Simulation summary

TlAsSe2 in R3m, no. 160
functional: r²SCAN
min. optical phonon freq. at Γ (imag. as negative): 34.44 cm⁻¹

InAcS2 in P21/m, no. 11
functional: GGA-PBEsol
aggregate shear-wave velocity V_S: 2.218 km/s
θ_D from elastic constants: 251.2 K

GaAl2Bi3 in Pmn21
functional: revTPSS
remark: doubtful: it includes the strain energy of another functional's geometry
formation energy: 0.16 eV/atom

VSrF6 in R-3m, no. 166, +2% biaxial strain in the (11-20) plane, other dimensions held
functional: r2SCANh
calculated energy band gap: 2.29 eV